Calculated properties

Task: estimate the PBEsol result for monoclinic Au-Ag-Sn compound Au3AgSn3 in Cm, monoclinic (biaxially strained by +0.5% in the (100) plane).
Answer: volume 21.7 Å³ per atom

Task: estimate the rev-vdW-DF2 result for rhombohedral strontium subnitride in R-3m, rhombohedral.
Answer: volume 28.9 Å³ per atom